Simulation summary

At the r2SCAN level, a Zn atom (bonded to 4 O; 3.69 Å from the defect) at an O vacancy holding two H (charge +2; as one H on metal and a hydroxyl; the missing O was bonded to 2 In, 1 Ga and 1 Zn; nearest metals Ga at 1.9 Å, Zn at 2.1 Å, In at 2.3 Å, In at 2.5 Å and Zn at 3.3 Å) in a-InGaZnO4 obtained at a quenching rate of 3 K ps⁻¹ (remark: such values missed their lab check; a learned potential made the glass) shows a ⁶⁷Zn NMR quadrupolar coupling parameter C_Q of -19.6 MHz and an EFG tensor asymmetry of 0.45.